Computed values

Crystal	Case	Functional	Remark	C_Q(⁶⁷Zn) [MHz]
non-crystalline InGaZnO₄ formed by cooling at 3 kelvin per picosecond	Zn atom (bonded to 4 O; 3.57 Å from the defect) at an O vacancy (charge 0; the missing O was bonded to 1 Ga and 3 Zn; nearest metals Ga at 1.6 Å, Zn at 1.8 Å, Zn at 1.8 Å, Zn at 3.1 Å and Ga at 3.4 Å)	HSE06 on r2SCAN geometries	such values missed their lab check; a learned potential made the glass; the sign means little, as η is near 1	15.0